DFT results

Mg4AlNbO8 (space group I-4, No. 82) / MACE-MPA-0+D3(BJ) (machine-learned potential) / heat of formation: -2.83 eV per atom
MgZn2Se3 (space group Imm2), +4.5% uniaxial strain along [001], other dimensions held / DFT-PBEsol / CBM effective mass: 0.12 m_0